orthorhombic HfO2 in Pca2_1, Fe at an interstitial site, at the global minimum of its migration energy profile by DFT-r2SCAN (remark: a rival form or path lies close; not checked against measurements) -> relaxation volume for q = +3, EF at the VBM 16.2 Å³, defect relaxation volume in charge state +3 at EF = E_CBM 21.6 Å³
Si-I, substitutional Ag, most stable geometry for each charge state by DFT-HSE06 (remark: the spin is unsure) -> V_rel (q = 0) 5.7 Å³, biaxial strain coefficient of the formation energy, (001) plane, tensile strain positive, charge state q = 0 -43 meV/%, dE_f/dε (uniaxial stress ∥ [110], tensile ε > 0, q = 0) -20 meV/%
3C-SiC in F-43m, N at an interstitial site, most stable geometry for each charge state by DFT-r2SCAN (remark: the spin is unsure; not checked against measurements) -> relaxation volume for q = +1, EF at the VBM 10.6 Å³, defect relaxation volume in charge state +1 at EF = E_CBM 10.2 Å³, lowest (most negative or least positive) strain derivative of the formation energy among defect orientations, (001) biaxial tension, charge state +1, Fermi level at the valence band maximum -353 meV/%, largest (most positive) strain derivative of the formation energy among defect orientations, (001) biaxial tension, charge state +1, Fermi level at the valence band maximum -39 meV/%, strain derivative of the defect formation energy for uniaxial stress along [110] (tensile strain positive), charge state +1, EF at the VBM, minimum over defect orientations -187 meV/%, upper limit over orientations of the formation energy vs. tensile strain slope, uniaxial stress along [110], charge +1, Fermi energy at the valence band edge -7 meV/%